Simulation summary

Formula	Space group	Case	Theory	Lowest q = 0 optical phonon frequency ν_opt (minus sign if imaginary) [cm⁻¹]
Al2Pd	Fm-3m	(001)-plane biaxial strain: +2.4%	HSE06	224.2